Task: estimate the one-shot HSE06 on r2SCAN+rVV10 orbitals and geometries result for a free-standing (001) film of 8 cation layers cut from non-polar orthorhombic (Pbcn) Hf0.5Zr0.5O2 (indexed on a 5.0 × 5.7 × 5.2 Å cell, Hf and Zr in alternate planes, bare) (remark: this method missed its lab check; the k-mesh can miss a band edge).
Answer: IP (bulk VBM, average of both sides) 8.24 eV

Task: estimate the r2SCAN+rVV10 result for a free-standing (100) slab of tetragonal (P42/nmc) HfO2 with 16 cation layers (indexing cell: 3.6 × 3.6 × 5.2 Å, adsorbates: none) (remark: not checked against measurements; the k-mesh can miss a band edge).
Answer: ionization energy averaged over both surfaces 5.87 eV, mean electron affinity of the two faces 1.65 eV and calculated Eg (counting any surface states) 4.2 eV

Q: What does r2SCAN+rVV10 give for a slab model of the monoclinic ZrO2 (-101) surface (P21/c, free-standing, 8 cation layers) (pristine surfaces, ε_biaxial = +3%) (remark: the same calculation in HSE06 missed its lab check; the k-mesh can miss a band edge)?
A: The IP (bulk VBM, average of both sides) is 6.54 eV.